DFT results

Cs₈SSeTe₂ (P2/m, monoclinic) was studied in SCAN+rVV10 (remark: doubtful), where its hole effective mass (harmonic mean over directions) equals 2.285 m0. Al₃Ga₅Se₇Te (P3m1, trigonal) (biaxially strained by -2.25% in the (0001) plane, cell otherwise fixed) was studied in r2SCAN+D3(BJ), where its hole effective mass (harmonic mean over directions) equals 0.268 m0, its strain energy E_s equals 11.03 meV atom⁻¹ and its mean in-plane normal stress in the tension-positive convention equals -3.141 GPa. Ga₇InS₃Se₅ (P3m1, trigonal) was studied in r2SCAN+D3(BJ), where its hole effective mass (harmonic mean over directions) equals 0.398 m0. AgCNO (Cm, monoclinic) was studied in LDA, where its hole effective mass (harmonic mean over directions) equals 1.588 m0.